Simulation summary

According to DFT (r2SCAN), Ca9 In2 O12 (P1) has a modulus of rigidity of 65 GPa and an E-modulus of 158 GPa.
At the r²SCAN+rVV10 level, Cd1 F3 In1 (Pnma) shows a modulus of rigidity of 16 GPa and an E-modulus of 42 GPa.
At the DFT (r2SCAN) level, ε-Ti2N (P42/mnm) shows a modulus of rigidity of 123 GPa and an E-modulus of 309 GPa.
According to DFT (r2SCAN), C2 Hf2 N1 Zr1 (P4/nmm) has a modulus of rigidity of 193 GPa and an E-modulus of 461 GPa.
According to DFT (r2SCAN), Ni1 Pd1 Ti4 V2 (Pmmm) has a modulus of rigidity of 60 GPa and an E-modulus of 158 GPa.
According to DFT (r2SCAN), AlV2O4 (Fd-3m) has a modulus of rigidity of 93 GPa and an E-modulus of 245 GPa.
According to DFT (r2SCAN), Au4 C3 Ta5 (P-3m1) has a modulus of rigidity of 95 GPa and an E-modulus of 247 GPa.
According to DFT (r2SCAN), Mg1 N3 Zr2 (Immm) has a modulus of rigidity of 162 GPa and an E-modulus of 392 GPa.